Calculated properties

We ran PBEsol + transition-state theory with r2SCAN vibrations on the Si adatom on the Si-terminated (112) surface of C11b MoSi2 (surface atoms repositioned to the most stable arrangement identified in the cell of the ideal termination) (remark: the same calculation in r2SCAN missed its lab check on pure metals' adatoms; may depend on the cell's size; this form of the face wouldn't be stable in equilibrium) and found that its log10 of the in-plane defect diffusivity perpendicular to [11-1] in cm²/s at 300 °C is -8.3.